First-principles data

Al<sub>2</sub>ZnSr<sub>6</sub> (space group #71)
functional: DFT (r2SCAN)
states at the Fermi level per eV per atom of its element (Sr 4d): 0.56
states at the Fermi level per eV per atom of its element (Zn 3d): 0.001
states at the Fermi level per eV per atom of its element (Al 3p): 0.75

TaNbAu (space group P21/m)
functional: DFT (r2SCAN)
states at the Fermi level per eV per atom of its element (Ta 5d): 0.65
states at the Fermi level per eV per atom of its element (Nb 4d): 0.92
states at the Fermi level per eV per atom of its element (Au 5d): 0.17

CaNi4Sb12 (space group Im-3)
functional: DFT (r2SCAN)
states at the Fermi level per eV per atom of its element (Ca 3d): 0.32
states at the Fermi level per eV per atom of its element (Ni 3d): 0.81
states at the Fermi level per eV per atom of its element (Sb 5s): 0.11
states at the Fermi level per eV per atom of its element (Sb 5p): 0.46

Y2CuZn3Ga4 (space group P-4m2)
functional: DFT (r2SCAN)
states at the Fermi level per eV per atom of its element (Y 4d): 0.65
states at the Fermi level per eV per atom of its element (Cu 3d): 0.11
states at the Fermi level per eV per atom of its element (Zn 3d): 0.016
states at the Fermi level per eV per atom of its element (Ga 4s): 0.039
states at the Fermi level per eV per atom of its element (Ga 4p): 0.31

Ir<sub>2</sub>MgSi<sub>2</sub> (space group #139)
functional: DFT (r2SCAN)
states at the Fermi level per eV per atom of its element (Ir 5d): 0.22
states at the Fermi level per eV per atom of its element (Si 3p): 0.19

MgPd4Sn2 (space group R-3m)
functional: DFT (r2SCAN)
states at the Fermi level per eV per atom of its element (Pd 4d): 0.29
states at the Fermi level per eV per atom of its element (Sn 5s): 0.092
states at the Fermi level per eV per atom of its element (Sn 5p): 0.57

TaZr<sub>3</sub>Hf<sub>3</sub>N<sub>8</sub> (space group #166)
functional: DFT (r2SCAN)
states at the Fermi level per eV per atom of its element (Hf 5d): 0.25
states at the Fermi level per eV per atom of its element (Zr 4d): 0.47
states at the Fermi level per eV per atom of its element (Ta 5d): 0.58
states at the Fermi level per eV per atom of its element (N 2p): 0.089

ScYAs<sub>2</sub> (space group #166)
functional: DFT (r2SCAN)
states at the Fermi level per eV per atom of its element (Y 4d): 0.11
states at the Fermi level per eV per atom of its element (Sc 3d): 0.11
states at the Fermi level per eV per atom of its element (As 4s): 0.00
states at the Fermi level per eV per atom of its element (As 4p): 0.075

Ga<sub>2</sub>RhBa (space group #59)
functional: DFT (r2SCAN)
states at the Fermi level per eV per atom of its element (Ba 5d): 0.73
states at the Fermi level per eV per atom of its element (Rh 4d): 0.55
states at the Fermi level per eV per atom of its element (Ga 4s): 0.048
states at the Fermi level per eV per atom of its element (Ga 4p): 0.48

In<sub>2</sub>CoLaTe (space group #123)
functional: r2SCAN+rVV10
states at the Fermi level per eV per atom of its element (La 5d): 0.17
states at the Fermi level per eV per atom of its element (La 4f): 0.067
states at the Fermi level per eV per atom of its element (Co 3d): 0.12
states at the Fermi level per eV per atom of its element (In 5s): 0.010
states at the Fermi level per eV per atom of its element (In 5p): 0.24
states at the Fermi level per eV per atom of its element (Te 5s): 0.004

Ca3Ni4Si4 (space group I-43m)
functional: DFT (r2SCAN)
states at the Fermi level per eV per atom of its element (Ca 3d): 0.40
states at the Fermi level per eV per atom of its element (Ni 3d): 0.74
states at the Fermi level per eV per atom of its element (Si 3p): 0.52

In<sub>7</sub>Pd<sub>4</sub>Ca<sub>3</sub> (space group #12)
functional: DFT (r2SCAN)
states at the Fermi level per eV per atom of its element (Ca 3d): 0.29
states at the Fermi level per eV per atom of its element (Pd 4d): 0.18
states at the Fermi level per eV per atom of its element (In 5s): 0.050
states at the Fermi level per eV per atom of its element (In 5p): 0.39

In15SnO24 (space group R-3)
functional: DFT (r2SCAN)
states at the Fermi level per eV per atom of its element (In 5s): 0.028
states at the Fermi level per eV per atom of its element (In 5p): 0.014
states at the Fermi level per eV per atom of its element (Sn 5s): 0.044
states at the Fermi level per eV per atom of its element (Sn 5p): 0.007
states at the Fermi level per eV per atom of its element (O 2p): 0.013

NdCo2In (space group Pmma)
functional: DFT (r2SCAN)
states at the Fermi level per eV per atom of its element (Nd 5d): 0.62
states at the Fermi level per eV per atom of its element (Co 3d): 0.57
states at the Fermi level per eV per atom of its element (In 5s): 0.033
states at the Fermi level per eV per atom of its element (In 5p): 0.36

NiAs-type FeN
functional: DFT (r2SCAN)
states at the Fermi level per eV per atom of its element (Fe 3d): 0.38
states at the Fermi level per eV per atom of its element (N 2p): 0.13

LaY9Sc2 (space group P4/mmm)
functional: DFT (r2SCAN)
states at the Fermi level per eV per atom of its element (La 5d): 1.35
states at the Fermi level per eV per atom of its element (La 4f): 0.15
states at the Fermi level per eV per atom of its element (Y 4d): 1.02
states at the Fermi level per eV per atom of its element (Sc 3d): 1.02

Sn<sub>4</sub>AgNi<sub>3</sub>Y<sub>2</sub> (space group #115)
functional: DFT (r2SCAN)
states at the Fermi level per eV per atom of its element (Y 4d): 0.58
states at the Fermi level per eV per atom of its element (Ni 3d): 0.47
states at the Fermi level per eV per atom of its element (Ag 4d): 0.066
states at the Fermi level per eV per atom of its element (Sn 5s): 0.034
states at the Fermi level per eV per atom of its element (Sn 5p): 0.28

Rh<sub>9</sub>RuFe<sub>2</sub> (space group #123)
functional: DFT (r2SCAN)
states at the Fermi level per eV per atom of its element (Fe 3d): 0.46
states at the Fermi level per eV per atom of its element (Ru 4d): 1.37
states at the Fermi level per eV per atom of its element (Rh 4d): 0.85

Pt<sub>4</sub>CaGe<sub>12</sub> (space group #204)
functional: DFT (r2SCAN)
states at the Fermi level per eV per atom of its element (Ca 3d): 0.24
states at the Fermi level per eV per atom of its element (Pt 5d): 0.14
states at the Fermi level per eV per atom of its element (Ge 4s): 0.037
states at the Fermi level per eV per atom of its element (Ge 4p): 0.53

GaAu<sub>2</sub>Sc (space group #194)
functional: DFT (r2SCAN)
states at the Fermi level per eV per atom of its element (Sc 3d): 0.98
states at the Fermi level per eV per atom of its element (Au 5d): 0.14
states at the Fermi level per eV per atom of its element (Ga 4s): 0.037
states at the Fermi level per eV per atom of its element (Ga 4p): 0.58

Y6GeAs2Te3 (space group C2/m)
functional: r2SCAN+rVV10
states at the Fermi level per eV per atom of its element (Te 5p): 0.073

RhNi<sub>2</sub>Zr<sub>2</sub> (space group #127)
functional: DFT (r2SCAN)
states at the Fermi level per eV per atom of its element (Zr 4d): 1.01
states at the Fermi level per eV per atom of its element (Ni 3d): 0.42
states at the Fermi level per eV per atom of its element (Rh 4d): 0.50

La2Co3 (space group Immm)
functional: DFT (r2SCAN)
states at the Fermi level per eV per atom of its element (La 5d): 0.47
states at the Fermi level per eV per atom of its element (La 4f): 0.061
states at the Fermi level per eV per atom of its element (Co 3d): 0.44

Ag<sub>4</sub>ZrY<sub>5</sub> (space group #123)
functional: DFT (r2SCAN)
states at the Fermi level per eV per atom of its element (Y 4d): 0.81
states at the Fermi level per eV per atom of its element (Zr 4d): 1.14
states at the Fermi level per eV per atom of its element (Ag 4d): 0.051